Calculated properties

compound & symmetry & system & method & remark & result \\
\hline
Zr2AlC MAX phase & P63/mmc & B substituting for C, 1 in 8 & PET-MAD-S 1.6 (machine-learned potential) & - & substitution energy 1.4 eV \\
WMoO6 & Pmc21 & - & DFT-PBE & - & theoretical smallest direct gap 2.320 eV \\
wurtzite InAs & - & (11-20) facet, slab thickness = 6.5 Å & DFT-PBE & - & mean distance to the nearest neighbour 2.656 Å; distance between the film's outermost nuclei 4.834 Å; shortest distance between two atoms 2.633 Å \\
gallium aluminum arsenide GaAl$_2$As$_3$ & I-4m2 & (100) facet, slab thickness = 8.1 Å & revPBE & doubtful: it includes the strain energy of another functional's geometry & surface energy 0.6 J/m² \\
tantalum niobium arsenide TaNb$_5$As$_6$ & P-6m2 & V$_{\mathrm{Nb}}^{0}$ (site 2 of 3), 36-atom supercell, referenced to the pure elements & WC & doubtful: it includes the strain energy of another functional's geometry & formation energy 4.0 eV \\
titanium cobalt nickel silicide Ti$_2$CoNiSi$_8$ & Cmmm & Ni$_{\mathrm{Si}}^{0}$ (next to 2 Co, 4 Si and 2 Ti), 24-atom supercell & DFT-PBE & - & density of states within about 0.4 eV of the Fermi level 0.476 states/eV per atom \\
Hf8C5 & R-3m & Ta substituting for Hf (3-fold site), 12.5% Ta & DFT (r2SCAN) & doubtful: the average over energy may be far from the value at the Fermi level itself, and can even change the other way & density of states within about 0.4 eV of the Fermi level 0.305 states/eV per atom \\
Co & - & (0001)-cut slab, thickness of about 8 Å, with substitution of the outermost Co by Pd & RPBE & - & net magnetic moment 1.0 μB per atom \\
Y-Pd-Ni-Bi compound Y$_2$PdNiBi$_2$ & R3m & Co$_{\mathrm{Ni}}$, 1 out of 4 & DFT-PBEsol & - & substitution energy 0.8 eV \\
rock-salt SnSe & - & (110) facet, slab thickness = 6.3 Å & WC & doubtful: it includes the strain energy of another functional's geometry & surface energy 0.6 J/m² \\
MgHgZnTe3 & Imm2 & (100) surface, 4.5 Å film & DFT-PBE & doubtful: it includes the strain energy of another functional's geometry & surface energy 0.2 J/m² \\
CrIBr2 & - & sheet & DFT-PBEsol & doubtful: the cell and its end members may not have kept one structure & energy of mixing from CrI3 and CrBr3 as such sheets 6.442 meV/atom \\